Sr6SeTe5 (C2/m, #12) by HSE06 → E_form -2.0 eV atom⁻¹
BaMgPt2In (I-4m2, #119) by LDA → density of electronic states g(E) within roughly 0.4 eV on either side of the Fermi level 0.469 states/eV per atom
Zr5Cu3 (P4/mmm, #123), point defect O_i×, Zr-rich environment, 32 atoms per supercell by MACE-MPA-0 (machine-learned potential) (remark: doubtful: a label or description may not fit the structure that was computed) → formation energy E_f -4.4 eV
CdZn5O6 (Cm), neutral Zn vacancy (site 2 of 5), 24-atom cell, from the pure elements by HSE06 (remark: doubtful: it includes the strain energy of another functional's geometry) → formation energy E_f 6.6 eV
Mg2Ga (P-62m), (10-10) surface, 14.0 Å film by PBEsol → computed VBM–CBM gap 0.0 eV
MgIn4Ga4 (I4/mmm, #139), point defect H_i×, supercell size: 27 atoms by r2SCAN+SOC → density of electronic states g(E) within roughly 0.4 eV on either side of the Fermi level 0.375 states/eV per atom
MgCd2Zn3O6 (P31m, #157) by SevenNet-0 (machine-learned potential) → cell volume per atom 14 Å3/atom
copper aluminum diselenide (P42/m, #84), (101) face, 12.5 Å thick film by r2SCAN+D3(BJ) → electron affinity (EA) 3.6 eV
MgIn9Ga2 (P4/mmm, #123), point defect Tl_Ga, 1 out of 4 by r2SCAN+D3(BJ) → density of electronic states g(E) within roughly 0.4 eV on either side of the Fermi level 0.388 states/eV per atom
Ba5Ga (P4/mmm, #123), (110) face, 11.7 Å thick film by GAM (remark: doubtful: it includes the strain energy of another functional's geometry) → E_surf 0.4 J m-2
Cs2YbCl4 (I4/mmm, #139) by PET-OMat-S (machine-learned potential) → bulk modulus 16 GPa
VZn7 (Fm-3m, #225), point defect Hg_Zn (next to 12 Zn), 1 out of 28 by LDA (remark: doubtful: it includes the strain energy of another functional's geometry) → ΔE_sub 1.0 eV